First-principles data

[DD-PBE0 on HSE06 geometries] sapphire (Al2O3), Y–F complex (Y(Al)–F(O)), charge 0, spin 1/2, about C1 symmetry, nucleus: Al with 5 O at 1.78 to 2.11 Å, 2.73 Å from the atom with the most spin (remark: this charge is never the stable one; the isotropic part lacks core polarization): ²⁷Al isotropic hyperfine coupling constant = 722 MHz, ²⁷Al anisotropic hyperfine constant b (A∥ = a + 2b) = 33.1 MHz
[r²SCAN on HSE06 geometries] wurtzite AlN in P63mc, Ge on Al's site next to Zn on Al's site, charge +1, spin 1/2, about C1 symmetry, nucleus: Al with 4 N at 1.87 to 1.90 Å, 1.9 Å from the atom with the most spin, the higher in isotropic coupling's size of 2 such (remark: the isotropic part lacks core polarization): ²⁷Al isotropic hyperfine coupling constant = -21.6 MHz, ²⁷Al anisotropic hyperfine constant b (A∥ = a + 2b) = 0.68 MHz